With PET-OMat-S (machine-learned potential), we obtain for a Mn-on-Fe substitution (Mn_Fe) (next to 8 Fe) in Fe3Ir [Fm-3m] (1 in every 24 substituted) a substitution energy of 0.29 eV. With PET-MAD-S 1.6 (machine-learned potential), we obtain for a Sn-on-In substitution (Sn_In) (site 2 of 2) in Ti4AuIn3 [P4/mmm] (1 in every 12 substituted) a substitution energy of -0.06 eV. With r2SCAN, we obtain for a Zn-on-Cu substitution (Zn_Cu) in La2AuCu2 [P4/mbm] (1 in every 12 substituted) a substitution energy of -0.05 eV. Calculations on a Sb-on-Ca substitution (Sb_Ca) in SrCaSn2O6 [Pmn21] (1 in every 4 substituted) with MS1 (remark: doubtful: it includes the strain energy of another functional's geometry) yield a substitution energy of 6.29 eV.